First-principles data

compound & symmetry & system & functional & remark & result \\
\hline
Co₄PdAl₅ & #123 & (101) surface plane, 8.3 Å slab & HSE06 & - & density of states N(E) averaged over approximately EF ± 0.2 eV 0.235 states/eV per atom; spin polarisation near the Fermi level 19.53 %; largest single-site spin moment (m_max) 2.042 Bohr magnetons \\
Ca₂MgCu₄ & #140 & (101) surface plane, 12.0 Å slab & r2SCAN & - & density of states N(E) averaged over approximately EF ± 0.2 eV 0.455 states/eV per atom \\
C₃Sn₃Si₂ & #8 & - & PBEsol+D3(BJ) & - & electron effective mass m* 0.54 m_0 \\
TaRuRh₂ & #63 & - & r2SCAN & - & average bond length from Ru to its 12 closest atoms 2.730 Å \\
MgZn₄Se₄Te & #8 & (010) surface plane, 6.1 Å slab & HSE06 & - & calculated Eg (direct) 2.956 eV \\
In₅AlAs₆ & #5 & - & DD-r²SCANH & - & calculated width of the largest electronic gap close to EF 0.831 eV; calculated HOMO-LUMO gap 0.831 eV \\
In₄Al₃P₇ & #160 & neutral Alᵢ, relative to the pure elements, supercell of 42 atoms & SOGGA & doubtful: it includes the strain energy of another functional's geometry & formation energy 2.57 eV \\
Fe2Pt4Ni3 & C2/m & (100) surface, 7.8 Å film & PBEsol+DMFT & - & largest paramagnetic-state d-shell local moment at long times 2.961 Bohr magnetons; largest equal-time local magnetic moment of any d shell 3.080 Bohr magnetons \\
Ba₂Au₃CuAs₄ & #21 & Ge_As (site 3 of 3), 1 of 12 replaced & PBEsol & - & lattice parameter a 6.493 Å; unit-cell edge length b 6.487 Å; lattice constant c 10.33 Å; mean dopant–neighbour distance over the 5 closest atoms 2.556 Å; change in average atomic volume -0.015 % \\
Pd₃Se₂ & #155 & (0001) surface plane, 7.8 Å slab & optB88-vdW & doubtful: it includes the strain energy of another functional's geometry & surface formation energy 1.10 J m⁻² \\
Lu₂Pt & #62 & (010) surface plane, 4.6 Å slab & r²SCAN+SOC & - & ionisation energy 2.88 eV \\
SbAlTe₃ & #11 & - & r2SCAN & - & lattice parameter a 8.263 Å; unit-cell edge length b 4.081 Å; lattice constant c 11.01 Å; volumetric mass density 4.761 g/cm³; mean nearest-neighbour distance 2.731 Å; lattice parameter β (conventional cell) 93.30 deg \\
Sn4As3S & Cmmm & neutral S-on-Sn antisite (next to 5 As and 1 S), 32-atom cell & HSE06 & - & density of states N(E) averaged over approximately EF ± 0.4 eV 0.334 states/eV per atom \\
CaSi₂O₅ & #2 & vanadium substituting for Si (site 5 of 5), 1 of 8 replaced & PBEsol & - & total magnetic moment per cell 1 Bohr magnetons; largest single-site spin moment (m_max) 0.732 Bohr magnetons \\
potassium metatantalate & #12 & neutral Liᵢ, relative to the pure elements, supercell of 30 atoms & HSE06 & - & formation energy 0.56 eV \\
Ca₃AgGa₃Sn₂ & #189 & (101̄0) surface plane, 6.3 Å slab & r2SCAN & - & work function Φ 3.49 eV \\